low-density a-InGaZnO$_4$ model with ρ = 5.53 g·cm⁻³, In atom (bonded to 5 O; 2.97 Å from the defect) at an O vacancy with one H 2.5 Å away (charge -1; as H on metal; the missing O was bonded to 4 In; the metals nearest to the vacant site are In at 1.9 Å, In at 2.0 Å, In at 2.5 Å, In at 2.7 Å and Ga at 3.6 Å) by HSE06 on r2SCAN geometries (remark: such values missed their lab check, which had only other elements; a learned potential made the glass; metals trap two of the electrons, and in HSE06 such forms are almost never as stable as charge +1; includes a lasting rearrangement of the glass; the sign means little, as η is near 1) → indium-115 quadrupolar coupling C_Q -306 MHz